Computed values

reaction Sc(Me-amd)3* → Sc(Me-amd)2* + Me-amd* on Al/Sc-terminated Al3Sc(111), Me-amd: N,N'-dimethylacetamidinate
functional: harmonic transition-state theory on optB88-vdW//rev-vdW-DF2
remark: the same calculation in rev-vdW-DF2 missed its lab check on barriers
log10 of the forward rate constant in s⁻¹ (200 °C): 10.3
log10 of the forward rate constant in s⁻¹ (300 °C): 10.6
log10 of the forward rate constant in s⁻¹ (400 °C): 10.8
log10 of the backward rate constant in s⁻¹ (300 °C, per site at unit coverages): 7.3
log10 of the reaction probability per collision from the gas (300 °C): 0.0

surface decomposition of CNH* to CN* + H* on the Si termination of tetragonal-phase WSi2(112)
functional: harmonic transition-state theory on r²SCAN+rVV10//rev-vdW-DF2
remark: the same calculation in rev-vdW-DF2 missed its lab check on barriers; the surface itself rearranges
log10 of the forward rate constant in s⁻¹ (200 °C): 2.8
log10 of the forward rate constant in s⁻¹ (300 °C): 4.9
log10 of the forward rate constant in s⁻¹ (400 °C): 6.3

elementary step CH3N(CH)CH3* + * → CH3N(C)CH3* + H* on Rh(111)
functional: harmonic transition-state theory on optB88-vdW//rev-vdW-DF2
remark: the same calculation in rev-vdW-DF2 missed its lab check on barriers
log10 of the forward rate constant in s⁻¹ (200 °C): 9.2
log10 of the forward rate constant in s⁻¹ (300 °C): 10.0
log10 of the forward rate constant in s⁻¹ (400 °C): 10.6
log10 of the backward rate constant in s⁻¹ (300 °C, per site at unit coverages): 3.0

the reaction Mo(N(CH3)2)4* → Mo(CH3NCH2)(N(CH3)2)3* + H* on Mo(110) precovered with 24.0 B per nm², 1.75 nm² cell
functional: harmonic transition-state theory on rev-vdW-DF2
remark: this method missed its lab check on clean surfaces' barriers; the search may have missed a lower arrangement of the layer
log10 of the forward rate constant in s⁻¹ (200 °C): 5.3
log10 of the forward rate constant in s⁻¹ (300 °C): 6.7
log10 of the forward rate constant in s⁻¹ (400 °C): 7.7
log10 of the backward rate constant in s⁻¹ (300 °C, per site at unit coverages): -2.6
log10 of the reaction probability per collision from the gas (300 °C): 0.0

the reaction NH2* + O* → NH* + OH* on Al-terminated Al3Ti(110)
functional: harmonic transition-state theory on rev-vdW-DF2
remark: this method missed its lab check on barriers
log10 of the forward rate constant in s⁻¹ (200 °C, per site at unit coverages): 5.5
log10 of the forward rate constant in s⁻¹ (300 °C, per site at unit coverages): 6.7
log10 of the forward rate constant in s⁻¹ (400 °C, per site at unit coverages): 7.6
log10 of the backward rate constant in s⁻¹ (300 °C, per site at unit coverages): 11.1

the reaction TiBr* + H* → Ti* + HBr* on Al-terminated γ-TiAl(110)
functional: harmonic transition-state theory on RPBE//rev-vdW-DF2
remark: only an estimate, as no saddle converged
log10 of the forward rate constant in s⁻¹ (200 °C, per site at unit coverages): -12.5
log10 of the forward rate constant in s⁻¹ (300 °C, per site at unit coverages): -8.0
log10 of the forward rate constant in s⁻¹ (400 °C, per site at unit coverages): -4.9
log10 of the backward rate constant in s⁻¹ (300 °C, per site at unit coverages): 12.2

conversion of adsorbed Ni(tmeda)Cl2 and adsorbed AlI3 to adsorbed Ni(tmeda)Cl and adsorbed AlClI3 on the Al/Ni termination of NiAl(110), tmeda: tetramethylethylenediamine
functional: harmonic transition-state theory on RPBE//rev-vdW-DF2
remark: the saddle is mainly another motion than the bond's breaking; further bonds break past the saddle
log10 of the forward rate constant in s⁻¹ (200 °C, per site at unit coverages): 8.3
log10 of the forward rate constant in s⁻¹ (300 °C, per site at unit coverages): 9.0
log10 of the forward rate constant in s⁻¹ (400 °C, per site at unit coverages): 9.5

the reaction Ru(CH3C(O)CC(CH3)O)(acac)2* → Ru(acac)2* + CH3C(O)CC(CH3)O* on Ru/Si-terminated CsCl-type RuSi(110), acac: acetylacetonate
functional: harmonic transition-state theory on optB88-vdW//rev-vdW-DF2
remark: the same calculation in rev-vdW-DF2 missed its lab check on barriers
log10 of the forward rate constant in s⁻¹ (200 °C): 8.3
log10 of the forward rate constant in s⁻¹ (300 °C): 9.1
log10 of the forward rate constant in s⁻¹ (400 °C): 9.7
log10 of the backward rate constant in s⁻¹ (300 °C, per site at unit coverages): 6.4